Computed values

Calculations on VCl2F (space group C2/m, monoclinic) with r2SCAN+U+rVV10 yield a formation energy from the elements of -2.07 eV per atom.
Calculations on C22H32CoN2O10 (space group P1, triclinic) with r2SCAN+rVV10 shifted to the HSE06 gap yield a long-wavelength limit of the optical refractive index n_∞ of 1.64, an optical permittivity ε_opt of 2.68, a real refractive index (589 nm) of 1.66, an optical anisotropy Δn in the long-wavelength limit of 0.135, a birefringence at a wavelength of 589 nm of 0.146 and an Abbe number (ν_d) of 48.
With DFT (r2SCAN), we obtain for La4CoSn2 (space group I4/mmm, tetragonal) an elastic tensor component C11 of 93.1 GPa, an elastic tensor component C12 of 33.4 GPa, an elastic tensor component C13 of 30.5 GPa, an elastic tensor component C33 of 103 GPa, an elastic tensor component C44 of 23.2 GPa and an elastic tensor component C66 of 30.0 GPa.
Calculations on C15H15FN2OS (space group Cc, monoclinic) with r2SCAN+rVV10 yield an absolute value of eQV_zz/h at the sulfur nucleus of 29.1 MHz, a S NQR frequency ν_NQR (highest line) of 16.1 MHz, an electric field gradient V_zz at F of 27.1 ×10²¹ V/m² and an EFG asymmetry parameter η at the F site of 0.11.
With r2SCAN+rVV10 shifted to the HSE06 gap, we obtain for C9H10N4O3 (space group P-1) a refractive index at 589 nm in a direction 43° from the a axis of 1.47, a refractive index at 589 nm for light polarized at 21° to b of 1.78 and a principal index of refraction at λ = 589 nm with vibration direction 34° from c of 1.92.
With DFT (r2SCAN), we obtain for ZrTa2Nb6 (space group C2/m, monoclinic) a Zr 4d electron count per atom (filled states) of 3.1, a Zr 4d-band center vs. E_F (occupied states) of -1.62 eV, a Ta 5d electron count per atom (filled states) of 3.9, a Ta 5d-band center vs. E_F (occupied states) of -1.67 eV, a Nb 4d electron count per atom (filled states) of 4.3 and a Nb 4d-band center vs. E_F (occupied states) of -1.64 eV.
With DFT (r2SCAN), we obtain for Ba4PtZn3 (space group Pmm2, orthorhombic) a free-carrier plasma frequency of 2.67 eV, an rms band velocity at the Fermi level of 3.25 ×10⁵ m/s, a ρ_0λ product of 24.6 ×10⁻¹⁶ Ω m², a lowest plasma frequency ω_p of 1.46 eV, an ω_p,max of 3.25 eV and a best-axis ρλ of 17.7 ×10⁻¹⁶ Ω m².
With r2SCAN+rVV10, we obtain for FrFeTe2 (space group Immm, orthorhombic) a Bader partial charge averaged over Fr sites of 0.79 e, a Bader partial charge averaged over Fe sites of 0.71 e and a Bader partial charge averaged over Te sites of -0.75 e.
With DFT (r2SCAN), we obtain for LaRh4B (space group P6/mmm, hexagonal) a La 5d electron count per atom (filled states) of 2.0, a La 5d-band center vs. E_F (occupied states) of -2.75 eV, a La 4f electron count per atom (filled states) of 0.2, a La 4f-band center vs. E_F (occupied states) of -1.80 eV, a Rh 4d electron count per atom (filled states) of 8.2 and a Rh 4d-band center vs. E_F (occupied states) of -2.57 eV.
Calculations on LaAlSi (space group P-6m2) with DFT (r2SCAN) yield a La 5d projected DOS at the Fermi level (states/eV per La atom) of 0.28, a La 4f projected DOS at the Fermi level (states/eV per La atom) of 0.072, an Al 3p projected DOS at the Fermi level (states/eV per Al atom) of 0.14 and a Si 3p projected DOS at the Fermi level (states/eV per Si atom) of 0.080.
With DFT (r2SCAN), we obtain for Pd6ZnAs2 (space group C2/m) an absorptive part of the interband relative permittivity at 0.5 eV of 95, an absorptive part of the interband relative permittivity at 0.75 eV of 72, an absorptive part of the interband relative permittivity at 1 eV of 41, an absorptive part of the interband relative permittivity at 1.25 eV of 27, an absorptive part of the interband relative permittivity at 1.5 eV of 22 and an absorptive part of the interband relative permittivity at 2 eV of 16.
Calculations on HfZrCS (space group P63mc) with DFT (r2SCAN) yield a spectral reflectance R(λ) at 450 nm of 40 %, a spectral reflectance R(λ) at 550 nm of 46 %, a spectral reflectance R(λ) at 633 nm of 50 % and a spectral reflectance R(λ) at 650 nm of 53 %.
Calculations on RuRhSi2 (space group Cm, monoclinic) with DFT (r2SCAN) yield a spectral reflectance R(λ) at 450 nm of 49 %, a spectral reflectance R(λ) at 550 nm of 44 %, a spectral reflectance R(λ) at 633 nm of 42 % and a spectral reflectance R(λ) at 650 nm of 43 %.
With r2SCAN+rVV10, we obtain for NaLa2PaS6 (space group R3, rhombohedral) a formation energy from the elements of -2.08 eV per atom.
Calculations on Ca3CuIrO6 (space group C2/c, monoclinic) with DFT (r2SCAN) yield a Bader partial charge averaged over Ca sites of 1.59 e, a Bader partial charge averaged over Cu sites of 1.03 e, a Bader partial charge averaged over Ir sites of 1.65 e and a Bader partial charge averaged over O sites of -1.24 e.
With DFT (r2SCAN), we obtain for Hf2Ni5Cu2 (space group C2/m) a free-carrier plasma frequency of 3.56 eV, an rms band velocity at the Fermi level of 3.35 ×10⁵ m/s, a ρ_0λ product of 14.2 ×10⁻¹⁶ Ω m², a lowest plasma frequency ω_p of 2.42 eV, an ω_p,max of 4.27 eV and a best-axis ρλ of 10.2 ×10⁻¹⁶ Ω m².
With DFT (r2SCAN), we obtain for Sr2CuCoN2 (space group Pmmm, orthorhombic) an average volume per atom of 17.1 A^3/atom.
Calculations on Y2NiCoO6 (space group P21/c, monoclinic) with r2SCAN+U yield an incompressibility of 192 GPa.
Calculations on ScNiRhSi2 (space group I-4m2, tetragonal) with DFT (r2SCAN) yield an optical dielectric constant (real part, 633 nm) of -2.4 and an imaginary part of the relative permittivity at 633 nm of 17.
Calculations on La(SeO3)F (space group P21/m, monoclinic) with r2SCAN shifted to the HSE06 gap yield a lowest photon energy with direct absorption coefficient α_dir ≥ 1 μm⁻¹ of 5.81 eV, a calculated E_onset − E_g of 0.12 eV, a lowest photon energy with direct absorption coefficient α_dir ≥ 10 μm⁻¹ of 6.34 eV, a coefficient of direct absorption for 589 nm light of 0.00 per μm and an ideal solar cell efficiency for a 0.5 μm thick absorber with direct absorption only of 0.0 %.
Calculations on BiMn2I8 (space group C2/m) with r2SCAN+U+rVV10 yield a VBM-referenced center of mass of the occupied I 5p partial DOS of -1.55 eV.
Calculations on Sr2MgIr4Ga3 (space group P-4m2) with DFT (r2SCAN) yield an absorptive part of the interband relative permittivity at 3 eV of 13 and an absorptive part of the interband relative permittivity at 5 eV of 4.6.
Calculations on Cr4Mn2Ga3N3 (space group C2/c, monoclinic) with DFT (r2SCAN) yield an average volume per atom of 11.8 A^3/atom.
Calculations on TlCuUTe3 (space group Cmcm) with r2SCAN+rVV10 yield a net spin moment of 0.33 Bohr magnetons per atom.